First-principles data

[HSE06-D3(BJ)//r²SCAN+rVV10 with a CCSD(T) cluster correction] β-Si3N4(0001) with 6.0 surface NH2 and 6.0 surface NH species per square nanometre, reaction N-SiCl3* + NH2 → N-SiCl2(NH2)* + Cl (ligand's substitution by a radical; following N-H* + SiCl4 → N-SiCl3* + HCl; the grafted Si is bonded to one NH of the surface), 1.50 nm² cell (remark: not checked against measurements): reaction energy (from the separated reactants to the separated products) = -0.03 eV
[rev-vdW-DF2] fragmentation of surface-bound RhCl(CO) into surface-bound RhCl and CO on the (211) face of rhodium initially covered by 5.6 CO/nm², 1.07 nm² cell (remark: this method puts whole depositions too far uphill; an adsorbed state may be short-lived): reaction energy (each species adsorbed separately) = 0.00 eV
[RPBE//rev-vdW-DF2] the reaction cyclo[CH(SiH2)CHCHCHCH]* → (Cp)* + SiH2* on Si-terminated HfSi(210) (axes b < c < a) (remark: not checked against measurements): reaction energy (each species adsorbed separately) = -1.02 eV
[RPBE//rev-vdW-DF2] SiI3N(CH3)2* → N(CH3)2* + SiI3* on Si-terminated Mo5Si3(110) (remark: not checked against measurements): reaction energy (each species adsorbed separately) = -0.67 eV
[r²SCAN+rVV10] fluorinated α-Al2O3(0001), with 15.3 F per nm², ligand transfer F* + SiFCl3 → Cl* + SiF2Cl2, which hands Cl to a top Al atom (originally bonded to 3 O and 3 F), 1.37 nm² cell (remark: not checked against measurements; a surface atom is also pulled from its site; the product has a lower form): reaction energy (from the separated reactants to the separated products) = 2.74 eV, desorption energy of the gaseous product = 0.90 eV
[r²SCAN+rVV10//rev-vdW-DF2] cyclo[CH2CH2CH2CH2CHCH]* → cyclo[CH2CH2CH2CHCHCH]* + H* on Pt(111) (remark: not checked against measurements): reaction energy (each species adsorbed separately) = -0.51 eV
[optB88-vdW//rev-vdW-DF2] dissociation of adsorbed SiHN(CH3)2 into adsorbed N(CH3)2 and SiH on Ni/Si-terminated NiSi(010) (lattice parameters b < a < c) (remark: not checked against measurements): reaction energy (each species adsorbed separately) = 0.17 eV
[RPBE//rev-vdW-DF2] dissociation of adsorbed CH3CH2OH into adsorbed CH3CHOH and H on Ir(111) at an EtCp precoverage of 1.9 nm⁻², 1.61 nm² cell (remark: not checked against measurements): reaction energy (each species adsorbed separately) = -0.10 eV